At the r²SCAN level, the neutral oxygen interstitial (Oᵢ) in Pb₂SnS₂Se (space group Pm) (24-atom cell, from the pure elements) shows an E_form of -0.99 eV.

According to LDA, neutral interstitial phosphorus (Pᵢ) in YNi₂GeP (space group I4mm) (25-atom cell) has a density of states within about 0.4 eV of the Fermi energy of 0.420 states/eV per atom.

According to MACE-MPA-0 (machine-learned potential), neutral interstitial zirconium (Zrᵢ) in HfZrPd₄In₂ (space group P-6m2) (32-atom cell, from the pure elements) has an E_form of 0.37 eV.

At the BEEF-vdW level, an yttrium-for-lanthanum substitution (Y(La)) in CaLaFe₂O₆ (space group Pmn2₁) (1 in 4) shows a density of states within about 0.4 eV of the Fermi energy of 0.514 states/eV per atom, a spin polarization near the Fermi level of -56.50 %, a cell spin magnetic moment of 26.88 μ_B and a maximum atom-resolved spin moment of 2.929 μ_B.

At the r²SCAN level, MoWRh₆Al₄ (space group I4/mmm) shows an atomic volume of 13.6 A^3/atom.

According to GGA-PBEsol, IrCoGe₂ (space group Fm-3m) has an atomic volume of 13.4 A^3/atom.

At the r²SCAN level, the (001) Ti₂Rh surface (space group I4/mmm) (4.8 Å film) shows an average nearest-neighbour interatomic distance of 2.577 Å, a slab thickness d between the centres of the outermost atoms of 2.822 Å and a min. internuclear distance of 2.577 Å.

At the MGGAC level, HfMoNi₆ (space group P-6m2) shows a density of states within about 0.4 eV of the Fermi energy of 0.695 states/eV per atom.